Computed values

Crystal  System  Theory  Remark  Log10 of the uptake rate on bare Si over that on Si3N4 (400 °C)  Log10 of the uptake rate on bare Si over that on Si3N4 (500 °C)  Log10 of the uptake rate on bare Si over that on Si3N4 (600 °C)
bare Si(100), with buckled dimers (p(2×2)) versus amorphous Si3N4 with 4.3 NH2 and 4.3 NH per nm²  initial uptake of SiCl4 with no inhibitor, precursor supplied at 10 Pa  transition-state theory on HSE06-D3(BJ)//r2SCAN+rVV10 (no better than guessing on published processes)  r2SCAN+rVV10 missed its lab check on sticking probabilities; first steps on ideal surfaces, not a film's selectivity; one patch of a glass that a learned potential made; the slab has a lower form; this approach missed its lab check on selectivity; uptake on bare Si may be too low  -1.5  -1.3  -1.1